crystal, symmetry, case, theory, remark, result
MgCs2Br2Cl2, I4/mmm, -, r2SCAN+SOC, doubtful, harmonic mean of the directional hole effective masses 2.384 m_0
LuAlLa2O6, Pm, +2% strain applied along the [001] axis, r2SCAN, doubtful, harmonic mean of the directional hole effective masses 2.966 m_0
CIN, R3m, -, rVV10, -, harmonic mean of the directional hole effective masses 2.116 m_0
Al3Ga4Sb4As3, Imm2, -, PBEsol, -, harmonic mean of the directional hole effective masses 0.096 m_0
Zn6S2Te3Se, P1, 2 GPa, r2SCAN, -, harmonic mean of the directional hole effective masses 0.332 m_0
Sr2CuSb, Fm-3m, -, PBEsol, doubtful: the gap is so narrow that the bands may be inverted, harmonic mean of the directional hole effective masses 0.126 m_0
TlKMg2Cs2Te4, Cm, +4.5% [100]/[010] shear strain, r2SCAN, -, harmonic mean of the directional hole effective masses 0.747 m_0; strain energy Es 3.204 meV/atom; shear component of the stress tensor 0.540 GPa
ScLaMgO4, Aem2, -, PBEsol, doubtful, harmonic mean of the directional hole effective masses 3.906 m_0
GaLaN2, P3121, -1.2% strain applied along the [0001] axis, PBEsol, -, harmonic mean of the directional hole effective masses 1.314 m_0; strain energy Es 1.153 meV/atom; axial stress under uniaxial loading (tensile positive) -2.005 GPa
NbLu2LiO6, P21/c, -0.8% isotropic strain within the (010) plane, r2SCAN, doubtful, harmonic mean of the directional hole effective masses 2.790 m_0
AsF4, P1, -, r2SCAN+D3(BJ), -, harmonic mean of the directional hole effective masses 4.098 m_0
C2Br3N, P21/c, 1.5 GPa, HSE06+D3(BJ), doubtful, harmonic mean of the directional hole effective masses 2.148 m_0
scheelite-type VYO4, -, "uniaxially strained by -4.5% along [001], zero transverse strain", HSE06, doubtful, harmonic mean of the directional hole effective masses 2.192 m_0
C34H20F4O2, P-1, 3 GPa, mBEEF, doubtful, harmonic mean of the directional hole effective masses 1.429 m_0
MgCN2, C2/m, -, LDA, -, harmonic mean of the directional hole effective masses 1.207 m_0
C7H8Cl2O4, C2, at 2 GPa, r2SCAN+D3(BJ), doubtful: two programs disagree under rVV10, harmonic mean of the directional hole effective masses 7.674 m_0
Al4ZnAs4S, R3m, "-3.6% (0001) biaxial strain, out-of-plane dimension fixed", PBEsol, -, harmonic mean of the directional hole effective masses 0.320 m_0; strain energy Es 34.19 meV/atom; average in-plane stress (tensile positive) -7.394 GPa
C4H9N, P21/c, +2.25% [100]/[010] shear strain, r2SCAN+rVV10, doubtful: the cell may not be fully relaxed, harmonic mean of the directional hole effective masses 2.971 m_0
vacancy-ordered double perovskite PtCs2I6, -, -, r2SCAN, doubtful, harmonic mean of the directional hole effective masses 0.917 m_0
As2SSe2, C2/m, -, rev-vdW-DF2, -, harmonic mean of the directional hole effective masses 0.405 m_0; Voigt–Reuss–Hill shear modulus 23.41 GPa; polycrystalline Young's modulus (Hill) 55.93 GPa; median energy of optical excitations 2.423 eV; Hill-averaged Poisson ratio 0.195
ScSb3Se4Te2, -, "sheet, +1% uniaxial strain in its plane, at right angles to a shortest lattice vector", LAK, -, harmonic mean of the directional hole effective masses 0.659 m_0
ordered Sr0.25Ca0.75O3, C2, -, LDA, -, harmonic mean of the directional hole effective masses 2.068 m_0
RbGeCl3, Amm2, -, r2SCAN, -, harmonic mean of the directional hole effective masses 0.162 m_0; energy relative to the R-3 phase -6.60 meV/atom
La2GeBr2, P-3m1, +3.38% [1-100]/[11-20] shear strain, HLE16, doubtful, harmonic mean of the directional hole effective masses 2.781 m_0